YAuPb (F-43m) by DFT (r2SCAN) -> density of states within about 0.2 eV of the Fermi level 0.053 states/eV per atom
CoSb2Te4 (R-3m) by optB88-vdW -> density of states within about 0.2 eV of the Fermi level 0.612 states/eV per atom, spin polarisation near the Fermi level 13.98 %, largest spin moment on one atom 0.526 μB
AgMg3 (P63/mmc), (0001) surface, 9.7 Å film by LDA (VWN) (remark: doubtful) -> density of states within about 0.2 eV of the Fermi level 0.385 states/eV per atom
FeCl2 (P42/mnm), (100) surface, 14.9 Å film by DFT-PBE (remark: not the ground state; doubtful) -> density of states within about 0.2 eV of the Fermi level 1.025 states/eV per atom
zirconium ditelluride (P-3m1) by PBE+rVV10L -> density of states within about 0.2 eV of the Fermi level 0.339 states/eV per atom, mean Fermi velocity 5.478 10⁵ m/s
TaNbAl6 (010) (C2/m), thickness t = 3.9 Å by DFT-PBE -> density of states within about 0.2 eV of the Fermi level 0.905 states/eV per atom
TaNbC2 (P4/mmm) by WC -> density of states within about 0.2 eV of the Fermi level 0.336 states/eV per atom, mean Fermi velocity 8.639 10⁵ m/s
BaNiS2 (P4/nmm) by DFT-PBE -> density of states within about 0.2 eV of the Fermi level 0.444 states/eV per atom
NbWSe4 (Cm), 2D form, number of layers: 1 by PBE+D3(BJ) -> density of states within about 0.2 eV of the Fermi level 0.590 states/eV per atom
WMoN2 (Pnnm), (100) surface, 7.3 Å film by DFT (LDA) -> density of states within about 0.2 eV of the Fermi level 0.419 states/eV per atom
Ag2CuIn (100) (I-4m2), thickness t = 4.0 Å by DFT-PBEsol (remark: doubtful) -> density of states within about 0.2 eV of the Fermi level 0.330 states/eV per atom
InCo (110) (Pm-3m), thickness t = 13.0 Å by DFT-PBEsol (remark: doubtful) -> density of states within about 0.2 eV of the Fermi level 0.825 states/eV per atom, spin polarisation near the Fermi level -8.47 %